First-principles data

B2NP (space group P-4m2), neutral P on the N site, 64-atom cell; HSE06; mean radial shift ⟨Δr⟩ of the defect's first neighbours (negative if inward): 0.235 angstrom; maximum host-atom displacement: 0.283 angstrom